Within r2SCAN on HSE06 geometries, Sc on Si's site next to vanadium (V, which isn't a vacancy) on Si's site in 4H-SiC in P63mc (4H polytype, charge +1, spin 1/2, on the quasi-cubic site of Si and the quasi-cubic site of Si, about C1 symmetry, nucleus: C with 4 Si at 1.88 to 1.90 Å, 2.81 Å from the atom with the most spin, the higher in isotropic coupling's size of 2 such) (remark: in a test radical the isotropic part was over 25% off the all-electron value) is found to have an A_iso(¹³C) of 18.8 MHz and a b(¹³C) (where A∥ = a + 2b) of 8.66 MHz.

Pt at a substitutional site in carbon (C) in Fd-3m, cubic (charge -1, spin 3/2, about Td symmetry, nucleus: C with 3 C at 1.49 Å and 1 Pt at 1.88 Å, 1.88 Å from the atom with the most spin, mean of 4 alike) was studied in HSE06 hybrid DFT, where its A_iso(¹³C) equals 9.37 MHz, its b(¹³C) (where A∥ = a + 2b) equals 11.2 MHz, its atomic spin population (Voronoi partitioning) equals 0.292 electrons, its local s-channel spin population (PAW-sphere projection) equals 0.010 electrons and its PAW-sphere p spin population of the atom equals 0.180 electrons.